Calculated properties

DFT-PBEsol run on InGa5NAs5 (#156) finished: density = 5.447 g/cm³, mean distance to the nearest neighbour = 2.367 Å, lattice constant a = 3.930 Å, lattice constant c = 19.42 Å, mean distance from the N site to its 4 nearest neighbours = 2.270 Å
DFT-PBEsol run on CrFePtAu (Pmm2) finished: density = 14.66 g/cm³, mean distance to the nearest neighbour = 2.602 Å, lattice constant a = 2.742 Å, lattice constant b = 3.809 Å, lattice constant c = 5.422 Å, mean distance from the Au site to its 12 nearest neighbours = 2.746 Å
DFT-PBEsol run on NiPt (#166) finished: density = 16.18 g/cm³, mean distance to the nearest neighbour = 2.605 Å, lattice constant a = 2.678 Å, lattice constant c = 12.58 Å, mean distance from the Pt site to its 12 nearest neighbours = 2.642 Å
DFT-PBEsol run on Ge3C (#115) finished: density = 5.672 g/cm³, mean distance to the nearest neighbour = 2.159 Å, lattice constant a = 3.590 Å, lattice constant c = 5.221 Å, mean distance from the C site to its 4 nearest neighbours = 2.091 Å
PBE+D3(BJ) run on AgAuBr2 (P3m1) finished: density = 7.312 g/cm³, mean distance to the nearest neighbour = 2.755 Å, lattice constant a = 4.210 Å, lattice constant c = 13.75 Å, mean distance from the Br site to its 4 nearest neighbours = 2.776 Å
DFT-r2SCAN run on YSiGeNbO8 (#119) finished: density = 4.947 g/cm³, mean distance to the nearest neighbour = 1.764 Å, lattice constant a = 6.728 Å, lattice constant c = 6.089 Å, mean distance from the Y site to its 8 nearest neighbours = 2.301 Å
DFT-PBEsol run on tin dioxide (#152) finished: density = 5.071 g/cm³, mean distance to the nearest neighbour = 1.957 Å, lattice constant a = 5.228 Å, lattice constant c = 6.256 Å, shortest distance from Sn to another atom = 1.957 Å; vs experiment: SnO2 (tetragonal, P42/mnm): density = 7 g/cm³
DFT-PBE run on NbPb2CGe2 (#156) finished: density = 8.019 g/cm³, mean distance to the nearest neighbour = 2.514 Å, lattice constant a = 3.367 Å, lattice constant c = 14.02 Å, mean distance from the Nb site to its first shell of neighbours = 1.907 Å
r²SCAN+D3(BJ) run on hydrogen (#65) finished: density = 0.123 g/cm³, mean distance to the nearest neighbour = 0.741 Å, shortest distance from H to its first shell of neighbours = 0.741 Å, longest distance from H to its first shell of neighbours = 0.741 Å; vs experiment: H2 (solid, P63/mmc): density = 89 kg/m³ (solid at low temperature)
DFT-PBE run on Ta3C2 (#160) finished: density = 14.55 g/cm³, mean distance to the nearest neighbour = 2.181 Å, lattice constant a = 3.140 Å, lattice constant c = 22.73 Å, mean distance from the Ta site to its first shell of neighbours = 2.215 Å
DFT (LDA) run on MnHg (#221) finished: density = 13.26 g/cm³, mean distance to the nearest neighbour = 2.750 Å, lattice constant a = 3.175 Å, mean distance from the Hg site to its 8 nearest neighbours = 2.750 Å; vs experiment: a = 3.315 Å (CsCl type)
DFT-PBEsol run on LuCuSbI (#156) finished: density = 7.099 g/cm³, mean distance to the nearest neighbour = 2.625 Å, lattice constant a = 4.342 Å, lattice constant c = 6.979 Å, mean distance from the Sb site to its first shell of neighbours = 2.469 Å
DFT-PBEsol run on Sc3AlO6 (Pm) finished: density = 3.737 g/cm³, mean distance to the nearest neighbour = 1.984 Å, lattice constant a = 5.906 Å, lattice constant b = 3.232 Å, lattice constant c = 6.329 Å, β of the conventional cell = 108.5 °
DFT-r2SCAN run on cubic silver oxide (#224) finished: density = 7.163 g/cm³, mean distance to the nearest neighbour = 2.059 Å, lattice constant a = 4.754 Å, mean distance from the Ag site to its 2 nearest neighbours = 2.059 Å; vs experiment: density = 7.14 g/cm³ (298 K), a = 4.736 Å (cubic)
DFT-PBE run on Sc2Al3BN6 (#156) finished: density = 3.279 g/cm³, mean distance to the nearest neighbour = 1.848 Å, lattice constant a = 3.191 Å, lattice constant c = 15.26 Å, mean distance from the Sc site to its 4 nearest neighbours = 2.037 Å
DFT-PBE run on Si5C3 (#215), +3% biaxial strain in the (001) plane finished: density = 2.770 g/cm³, mean distance to the nearest neighbour = 2.023 Å, shortest distance from C to its first shell of neighbours = 1.992 Å, longest distance from C to its first shell of neighbours = 2.004 Å, strain normal to the (001) plane = -2.164 %
DFT-PBE run on Cu2ScAlO4 (#164) finished: density = 4.688 g/cm³, mean distance to the nearest neighbour = 1.902 Å, lattice constant a = 3.061 Å, lattice constant c = 11.48 Å, mean distance from the Sc site to its 6 nearest neighbours = 2.079 Å
DFT-PBE run on Ga4Al2P3Sb3 (#25) finished: density = 4.361 g/cm³, mean distance to the nearest neighbour = 2.491 Å, lattice constant a = 4.137 Å, lattice constant b = 4.140 Å, lattice constant c = 17.59 Å
DFT-PBEsol run on PtCd2 (#225) finished: density = 11.06 g/cm³, mean distance to the nearest neighbour = 2.736 Å, lattice constant a = 6.318 Å, mean distance from the Cd site to its 4 nearest neighbours = 2.736 Å
DFT-PBEsol run on K2ZnC2O6 (#166) finished: density = 3.326 g/cm³, mean distance to the nearest neighbour = 1.627 Å, lattice constant a = 5.141 Å, lattice constant c = 17.25 Å, mean distance from the Zn site to its 6 nearest neighbours = 2.100 Å
DFT-PBEsol run on inverse perovskite Ti3InN, +0.75% uniaxial strain along [110] finished: density = 6.322 g/cm³, mean distance to the nearest neighbour = 2.242 Å, shortest distance from N to its first shell of neighbours = 2.055 Å, longest distance from N to its first shell of neighbours = 2.086 Å, mean transverse strain = -0.332 %; vs experiment: unstrained Ti3InN (cubic, Pm-3m): density = 6.15 g/cm³ (X-ray density)
DFT (LDA) run on GeSc2SeTe3 (#44) finished: density = 5.756 g/cm³, mean distance to the nearest neighbour = 2.729 Å, lattice constant a = 5.650 Å, lattice constant b = 5.738 Å, lattice constant c = 11.11 Å, mean distance from the Sc site to its 6 nearest neighbours = 2.829 Å
DFT-r2SCAN run on Y3InN4 (#166) finished: density = 6.425 g/cm³, mean distance to the nearest neighbour = 2.411 Å, lattice constant a = 3.443 Å, lattice constant c = 33.05 Å, mean distance from the In site to its 6 nearest neighbours = 2.389 Å
DFT-r2SCAN run on InGa2AlSb4 (R3m) finished: density = 5.217 g/cm³, mean distance to the nearest neighbour = 2.686 Å, lattice constant a = 4.419 Å, lattice constant c = 86.77 Å, mean distance from the Sb site to its 4 nearest neighbours = 2.709 Å